formula	space group	system	method	remark	absolute Seebeck coefficient S(T = 300 K) at doping level N = 1e+18 cm⁻³ [uV/K]	absolute Seebeck coefficient S(T = 300 K) at doping level N = 1e+19 cm⁻³ [uV/K]	absolute Seebeck coefficient S(T = 300 K) at doping level N = 1e+20 cm⁻³ [uV/K]	absolute Seebeck coefficient S(T = 300 K) at doping level N = 1e+21 cm⁻³ [uV/K]
Er-Ag-Pb compound ErAgPb	P-62m, No. 189	free holes	r2SCAN with spin–orbit coupling	The undoped crystal's own electrons and holes change the coefficient by 10 μV/K or more up to 10²⁰ per cm³ at 300 K, up to 10²¹ at 600 K and up to 10²¹ at 900 K, and the second set's often at heavier doping and lower temperature too. Those values, of which some even have their sign reversed, hang on the overlap, and on giving electrons and holes the same relaxation time. r2SCAN can close a real gap. In the DFT code and without spin-orbit coupling, HSE06 gives these bands no gap	-13	-13	-11	28
Sr5Te4Se	I4/mmm, No. 139	free holes	HSE06 with spin–orbit coupling	-	425	238	93	27
Mg2Si (magnesium silicide)	Pnma, No. 62	free holes	r2SCAN with spin–orbit coupling	The undoped crystal's own electrons and holes change the coefficient by 10 μV/K or more up to 10²¹ per cm³ at 300 K, up to 10²¹ at 600 K and up to 10²¹ at 900 K, and the second set's often at heavier doping and lower temperature too. Those values hang on the overlap, and on giving electrons and holes the same relaxation time. r2SCAN can close a real gap	7	7	9	15
SrBi2O4 (strontium bismuth oxide)	R-3m, No. 166	free holes	HSE06 with spin–orbit coupling	-	619	420	223	67